[LAK] SrPt₃Cu₂ [P6/mmm]: enthalpy of formation = -0.63 eV/atom
[rVV10] LaAlSb₂S₆ [R3m]: enthalpy of formation = -0.92 eV/atom
[GGA-PBEsol] KRhTe2 [P-3m1]: enthalpy of formation = -0.63 eV/atom
[GGA-PBEsol] Ca₂MgNBi [P4/mmm]: enthalpy of formation = -0.95 eV/atom
[revTPSS] Ca2PbI6 [C2/m] (remark: doubtful: it includes the strain energy of another functional's geometry): enthalpy of formation = -1.46 eV/atom
[GGA-PBEsol] cubic antiperovskite Li₃OI: enthalpy of formation = -1.61 eV/atom
[HSE] Zr₂CSb [P6₃/mmc]: enthalpy of formation = -0.94 eV/atom
[GGA-PBEsol] Ga₆Sb₃SeS₂ [C2/m]: enthalpy of formation = -0.16 eV/atom
[RPA@PBEsol] Sc₂NiPd [P4/mmm] (remark: doubtful: it includes the strain energy of another functional's geometry): enthalpy of formation = -0.71 eV/atom
[DFT-LDA] Hf₂MnRu [Fm-3m]: enthalpy of formation = -0.44 eV/atom
[r²SCAN] Zr₃Ti₃Mn₂CoPd₃ [Cmm2]: enthalpy of formation = -0.36 eV/atom
[HSE] In₂Ga₃As₄Sb [I-4m2] (remark: doubtful: it includes the strain energy of another functional's geometry): enthalpy of formation = -0.34 eV/atom
[GGA-PBEsol] Cd6Zn2Se5Te3 [P3m1]: enthalpy of formation = -0.48 eV/atom
[r2SCAN+D3(BJ)-ATM] Ca₂La₄In₂SO [I4/mmm]: enthalpy of formation = -1.37 eV/atom
[r²SCAN] Cu₂Ag [Fd-3m]: enthalpy of formation = 0.07 eV/atom
[GAM] BaSrLaRuO₆ [R3] (remark: not the ground state): enthalpy of formation = -2.05 eV/atom
[GGA-PBEsol] Ti2Mn2Al3Ga [I4mm]: enthalpy of formation = -0.32 eV/atom
[PET-OMat-S (machine-learned potential)] BeZnSi₂SbP₃ [P1]: enthalpy of formation = -0.20 eV/atom
[DFT-LDA] Ti₂Mo₂S₅Te₃ [P3m1] (remark: doubtful: it includes the strain energy of another functional's geometry): enthalpy of formation = -0.94 eV/atom
[GGA-PBEsol] NaRb₂TlF₆ [R-3]: enthalpy of formation = -2.45 eV/atom
[GGA-PBEsol] Fe₂RuIn₃ [P4/mmm]: enthalpy of formation = 0.23 eV/atom
[GGA-PBEsol] HfZr₃O₈ [P2/m]: enthalpy of formation = -3.46 eV/atom
[GGA-PBEsol] TiSi3C4 [Cm]: enthalpy of formation = -0.14 eV/atom
[r²SCAN] Ra₂Mg₄Se₅S [C2]: enthalpy of formation = -1.74 eV/atom
[DFT-LDA] La₃YSc₂Se₃S₃ [Cm] (remark: doubtful: it includes the strain energy of another functional's geometry): enthalpy of formation = -2.06 eV/atom
[BEEF-vdW] HfZrSe₂Te₂ [P2/m]: enthalpy of formation = -1.08 eV/atom
[HSE] InBiTe₂ [R-3m]: enthalpy of formation = -0.28 eV/atom
[HSE06+D3(BJ)] CaAl2S4 [R-3m]: enthalpy of formation = -1.58 eV/atom
[MACE-MPA-0 (machine-learned potential)] AuSnBi [F-43m]: enthalpy of formation = -0.08 eV/atom
[r²SCAN] CdSnSe2 [P4/mmm]: enthalpy of formation = -0.52 eV/atom
[PET-MAD-S 1.6 (machine-learned potential)] BaScCuTe₃ [Cmcm]: enthalpy of formation = -1.40 eV/atom
[r²SCAN] Ca₄Mg [I4/m]: enthalpy of formation = -0.01 eV/atom